First-principles data

Zn incorporated on the Ga sublattice (ZnGa) (site 6 of 6) in monoclinic Ga<sub>6</sub>AlP<sub>2</sub>As<sub>5</sub> (Cm) (substituted fraction x = 1/12) was studied in r2SCAN+D3(BJ), where its substitution energy equals 0.9 eV.
Within MACE-MPA-0 (machine-learned potential), Hf incorporated on the Sc sublattice (HfSc) (site 4 of 4) in monoclinic YSc<sub>4</sub>AlN<sub>6</sub> (Pm) (substituted fraction x = 1/16) is found to have a substitution energy of -0.7 eV.
C incorporated on the B sublattice (CB) in cubic Sc<sub>2</sub>Ni<sub>6</sub>B (Fm-3m) (substituted fraction x = 1/4) was studied in r2SCAN+SOC (remark: doubtful: it includes the strain energy of another functional's geometry), where its substitution energy equals 1.0 eV.
Cl incorporated on the Se sublattice (ClSe) in tetragonal Mg<sub>2</sub>CuGaSe<sub>4</sub> (I-42m) (substituted fraction x = 1/20) was studied in PET-OMat-S (machine-learned potential), where its substitution energy equals -0.1 eV.
S incorporated on the O sublattice (SO) in pyrite-type ruthenia (substituted fraction x = 1/32) was studied in PBEsol, where its substitution energy equals 2.4 eV.
Within r2SCAN+SOC, As substituting for Ti in Ti3Pt (Pm-3n) (1 in 24) (remark: doubtful: it includes the strain energy of another functional's geometry) is found to have a substitution energy of -0.2 eV.
Co incorporated on the Si sublattice (CoSi) (site 1 of 3) in orthorhombic Ta<sub>5</sub>Si<sub>3</sub> (pentatantalum trisilicide) (Fmmm) (substituted fraction x = 1/12) was studied in r2SCAN (remark: doubtful), where its substitution energy equals 1.8 eV.
Within r2SCAN+SOC, Sr incorporated on the Ba sublattice (SrBa) in hexagonal BaPtZn (P6<sub>3</sub>/mmc) (substituted fraction x = 1/8) is found to have a substitution energy of -0.1 eV.
Ru incorporated on the Al sublattice (RuAl) (site 1 of 4) in kyanite (Al<sub>2</sub>SiO<sub>5</sub>) (substituted fraction x = 1/8) was studied in HSE06, where its substitution energy equals 6.3 eV.
Within HSE06, Mn substituting for Fe in FePd5Au2 (I4/mmm) (1 in 4) (remark: doubtful: it includes the strain energy of another functional's geometry) is found to have a substitution energy of -1.5 eV.
Within r2SCAN+SOC, Cd incorporated on the Cu sublattice (CdCu) (next to 4 Cu, 2 Fe and 8 Hf) in orthorhombic Hf<sub>4</sub>FeCu<sub>3</sub> (Pmmm) (substituted fraction x = 1/12) (remark: doubtful: it includes the strain energy of another functional's geometry) is found to have a substitution energy of 0.8 eV.
O incorporated on the N sublattice (ON) (site 3 of 4) in rhombohedral Y<sub>3</sub>Sc<sub>3</sub>In<sub>2</sub>N<sub>8</sub> (R-3m) (substituted fraction x = 1/24) was studied in SevenNet-l3i5 (machine-learned potential), where its substitution energy equals -2.7 eV.
Sc incorporated on the Ti sublattice (ScTi) in cubic TiMnCoPt (F-43m) (substituted fraction x = 1/8) was studied in optPBE-vdW (remark: doubtful: it includes the strain energy of another functional's geometry), where its substitution energy equals -0.3 eV.
Sn incorporated on the As sublattice (SnAs) in tetragonal SrFe<sub>2</sub>PAs (I4mm) (substituted fraction x = 1/5) was studied in PET-OMat-S (machine-learned potential), where its substitution energy equals 1.6 eV.
Within r2SCAN+rVV10, Ge incorporated on the B sublattice (GeB) in rhombohedral Be<sub>2</sub>H<sub>4</sub>BNO<sub>3</sub>F<sub>2</sub> (R3) (substituted fraction x = 1/4) is found to have a substitution energy of 4.5 eV.
Within LDA, Hf incorporated on the Zr sublattice (HfZr) (13-fold site) in hexagonal Zr<sub>6</sub>CoSn<sub>2</sub> (P-62m) (substituted fraction x = 1/18) (remark: doubtful: it includes the strain energy of another functional's geometry) is found to have a substitution energy of 0.2 eV.